First-principles data

| crystal | space group | method | powder SHG coefficient [pm/V] | d_max for E(2ω) ∥ E(ω) [pm/V] | Miller's delta [pm/V] |
|---|---|---|---|---|---|
| BaHgS₂ | Pmc2₁, no. 26 | DFT (r2SCAN) | 13.1 | 21.5 | 0.098 |